Computed values

trigonal Br2Cl4Ge3 in No. 164; HSEsol; computed minimum direct band gap: 3.204 eV
orthorhombic Au2GeSe3 in No. 36, (100)-plane biaxial strain: +1.5%; HSE06+D3(BJ); computed minimum direct band gap: 1.903 eV
rhombohedral Pb4Sn3Te7 in No. 160, (0001) in-plane biaxial strain of -3.6%, no out-of-plane cell relaxation; r2SCAN (remark: doubtful: the gap is so narrow that the bands may be crossed or inverted); computed minimum direct band gap: 0.348 eV
trigonal Bi4SiTe7 in No. 164; LC-ωPBE; computed minimum direct band gap: 4.778 eV